Computed values

formula  space group  theory  remark  result
HfFe6Si6  Immm  r2SCAN meta-GGA  -  maximum on-site magnetic moment 2.24 Bohr magnetons; μ_0M_s 0.00 T; absolute spin polarisation at the Fermi level 0.00 %; energetic preference for ferromagnetism over the lowest-lying alternative ordering -10 meV per magnetic atom
Mg11Mn6Fe6O32  R32  r²SCAN+U  -  maximum on-site magnetic moment 4.00 Bohr magnetons; μ_0M_s 0.24 T; energetic preference for ferromagnetism over the lowest-lying alternative ordering -3 meV per magnetic atom
Mn4BBi2  I4/m  r2SCAN meta-GGA  the magnetic order is undecided  maximum on-site magnetic moment 3.60 Bohr magnetons; μ_0M_s 0.00 T; absolute spin polarisation at the Fermi level 0.00 %; energetic preference for ferromagnetism over the lowest-lying alternative ordering -2 meV per magnetic atom
Ag2BiO4  P43  r2SCAN meta-GGA  -  maximum on-site magnetic moment 0.34 Bohr magnetons; μ_0M_s 0.00 T; energetic preference for ferromagnetism over the lowest-lying alternative ordering -8.6 meV per magnetic atom
Mg2MnGeO6  R3  r²SCAN+U  -  maximum on-site magnetic moment 2.63 Bohr magnetons; μ_0M_s 0.37 T; energetic preference for ferromagnetism over the lowest-lying alternative ordering 5 meV per magnetic atom
Sr2GeVO6  I4/mmm  r²SCAN+U  -  maximum on-site magnetic moment 0.78 Bohr magnetons; μ_0M_s 0.00 T; energetic preference for ferromagnetism over the lowest-lying alternative ordering -7 meV per magnetic atom
MnHf29N40  C2/m  r2SCAN meta-GGA  the magnetic order is undecided  maximum on-site magnetic moment 2.77 Bohr magnetons; μ_0M_s 0.04 T; energetic preference for ferromagnetism over the lowest-lying alternative ordering 0.0 meV per magnetic atom
Al3VO6  C2/c  r²SCAN+U  -  maximum on-site magnetic moment 1.56 Bohr magnetons; μ_0M_s 0.00 T; energetic preference for ferromagnetism over the lowest-lying alternative ordering -1 meV per magnetic atom
Mn6In2B  Fm-3m  r2SCAN meta-GGA  -  maximum on-site magnetic moment 3.35 Bohr magnetons; μ_0M_s 0.00 T; absolute spin polarisation at the Fermi level 0.00 %; energetic preference for ferromagnetism over the lowest-lying alternative ordering -47 meV per magnetic atom
Pb12Ti11TcO35F  P4mm  r2SCAN meta-GGA  -  maximum on-site magnetic moment 2.18 Bohr magnetons; μ_0M_s 0.00 T; energetic preference for ferromagnetism over the lowest-lying alternative ordering -7 meV per magnetic atom
CoPt7  Fm-3m  r2SCAN meta-GGA  -  maximum on-site magnetic moment 2.37 Bohr magnetons; μ_0M_s 0.46 T; absolute spin polarisation at the Fermi level 16 %; energetic preference for ferromagnetism over the lowest-lying alternative ordering 45 meV per magnetic atom
Sr5Pb3F  I4/mcm  r2SCAN meta-GGA  -  maximum on-site magnetic moment 0.09 Bohr magnetons; μ_0M_s 0.03 T; absolute spin polarisation at the Fermi level 47 %; energetic preference for ferromagnetism over the lowest-lying alternative ordering 7 meV per magnetic atom
YMn2NbO6  R3  r2SCAN meta-GGA  -  maximum on-site magnetic moment 4.11 Bohr magnetons; μ_0M_s 0.00 T; energetic preference for ferromagnetism over the lowest-lying alternative ordering -51 meV per magnetic atom
Ag7CmTiV7O8F32  P1  r2SCAN meta-GGA  the magnetic order is undecided  maximum on-site magnetic moment 6.36 Bohr magnetons; μ_0M_s 0.12 T; energetic preference for ferromagnetism over the lowest-lying alternative ordering 0.0 meV per magnetic atom
GdAg11GaAs3Se16  Cm  r2SCAN meta-GGA  the magnetic order is undecided  maximum on-site magnetic moment 6.98 Bohr magnetons; μ_0M_s 0.10 T; energetic preference for ferromagnetism over the lowest-lying alternative ordering -2 meV per magnetic atom
Co2AlC  P4/mmm  r2SCAN meta-GGA  -  maximum on-site magnetic moment 0.57 Bohr magnetons; μ_0M_s 0.00 T; absolute spin polarisation at the Fermi level 0.00 %; energetic preference for ferromagnetism over the lowest-lying alternative ordering -10 meV per magnetic atom